Simulation summary

* SnMnN₂ [I4̄2d]: PBEsol+DMFT (remark: not the ground state) largest long-lived d-shell local moment in the paramagnetic state 4.725 μB, largest instantaneous d-electron local moment 4.755 μB
* inverse Heusler Mn2RuSn [F-43m], -1.5% biaxial strain in the (111) plane, other dimensions held: PBEsol+DMFT largest long-lived d-shell local moment in the paramagnetic state 3.577 μB, largest instantaneous d-electron local moment 3.736 μB
* Ir₇Fe [Fm3̄m], at 15 gigapascals: PBEsol+DMFT (remark: not the ground state) largest long-lived d-shell local moment in the paramagnetic state 1.125 μB, largest instantaneous d-electron local moment 2.143 μB, effective mass enhancement 1.339
* NbCrSr₂O₆ [C2/m], +1% axial strain in the [010] direction: PBEsol+DMFT (remark: not the ground state) largest long-lived d-shell local moment in the paramagnetic state 2.880 μB, largest instantaneous d-electron local moment 3.040 μB
* InNi₂Zn [P4/mmm]: PBEsol+DMFT largest long-lived d-shell local moment in the paramagnetic state 0.079 μB, largest instantaneous d-electron local moment 0.933 μB, effective mass enhancement 1.332
* Pt₅PdCo₂ [I4/mmm], +2.4% axial strain in the [001] direction: PBEsol+DMFT largest long-lived d-shell local moment in the paramagnetic state 1.764 μB, largest instantaneous d-electron local moment 1.978 μB, effective mass enhancement 3.832
* CoNbTi₄ [P4/mmm], applied [001]–[100] shear of +4.5%: PBEsol+DMFT largest long-lived d-shell local moment in the paramagnetic state 0.316 μB, largest instantaneous d-electron local moment 1.780 μB, effective mass enhancement 1.264
* Be₃Fe [P4/mmm]: PBEsol+DMFT (remark: not the ground state) largest long-lived d-shell local moment in the paramagnetic state 0.787 μB, largest instantaneous d-electron local moment 1.674 μB, effective mass enhancement 2.353
* RhIr [Pmmn]: PBEsol+DMFT largest long-lived d-shell local moment in the paramagnetic state 0.096 μB, largest instantaneous d-electron local moment 1.292 μB, effective mass enhancement 1.108
* W3CrSi2C6 [P3m1]: PBEsol+DMFT largest long-lived d-shell local moment in the paramagnetic state 1.497 μB, largest instantaneous d-electron local moment 2.350 μB
* Ag10CoNi [I4/mmm]: PBEsol+DMFT largest long-lived d-shell local moment in the paramagnetic state 1.843 μB, largest instantaneous d-electron local moment 1.947 μB
* Sn₂Rh [Fm3̄m], cell parameters taken from PtSn₂: PBEsol+DMFT largest long-lived d-shell local moment in the paramagnetic state 0.000 μB, largest instantaneous d-electron local moment 1.125 μB, effective mass enhancement 1.035
* V₃MgN [Pm3̄m]: PBEsol+DMFT largest long-lived d-shell local moment in the paramagnetic state 0.574 μB, largest instantaneous d-electron local moment 2.007 μB, effective mass enhancement 1.585
* RuIrO₄ [P4̄2₁m], (2,2) superlattice: PBEsol+DMFT largest long-lived d-shell local moment in the paramagnetic state 0.333 μB, largest instantaneous d-electron local moment 1.500 μB, effective mass enhancement 1.246
* VIn₃Se₄ [I4̄3m]: PBEsol+DMFT largest long-lived d-shell local moment in the paramagnetic state 0.000 μB, largest instantaneous d-electron local moment 1.791 μB
* V₂TaSi₆ [C222]: PBEsol+DMFT largest long-lived d-shell local moment in the paramagnetic state 0.182 μB, largest instantaneous d-electron local moment 1.839 μB, effective mass enhancement 1.162
* TiGe [Immm]: PBEsol+DMFT largest long-lived d-shell local moment in the paramagnetic state 0.285 μB, largest instantaneous d-electron local moment 1.667 μB, effective mass enhancement 1.239
* SnVS3Se [P3m1]: PBEsol+DMFT largest long-lived d-shell local moment in the paramagnetic state 0.658 μB, largest instantaneous d-electron local moment 1.884 μB, effective mass enhancement 1.551
* Pt₂PdSb₂ [R3̄m]: PBEsol+DMFT largest long-lived d-shell local moment in the paramagnetic state 0.024 μB, largest instantaneous d-electron local moment 0.709 μB, effective mass enhancement 1.006
* HfMoSi2C4 [P3m1], +1% biaxial strain in the (0001) plane: PBEsol+DMFT largest long-lived d-shell local moment in the paramagnetic state 0.244 μB, largest instantaneous d-electron local moment 1.743 μB, effective mass enhancement 1.200
* Heusler Rh₂MnGe [Fm3̄m]: PBEsol+DMFT largest long-lived d-shell local moment in the paramagnetic state 3.894 μB, largest instantaneous d-electron local moment 3.999 μB
* GeTi₃C₃Sn [Amm2]: PBEsol+DMFT largest long-lived d-shell local moment in the paramagnetic state 0.112 μB, largest instantaneous d-electron local moment 1.536 μB, effective mass enhancement 1.102
* CoSrSi [P4/nmm]: PBEsol+DMFT largest long-lived d-shell local moment in the paramagnetic state 0.097 μB, largest instantaneous d-electron local moment 1.349 μB, effective mass enhancement 1.130
* RhNaCs₂Cl₆ [Fm3̄m]: PBEsol+DMFT largest long-lived d-shell local moment in the paramagnetic state 0.000 μB, largest instantaneous d-electron local moment 1.078 μB